[r2SCAN + T-matrix] beta-SiC, point defect Au_{i}, in the q = +1 charge state (remark: not checked against measurements; the defect's scattering is probably a little low; a charged defect's resonance can depend on the cell's size): lowest frequency of resonant phonon scattering, identified from phase shifts, sharp or broad = 2.2 THz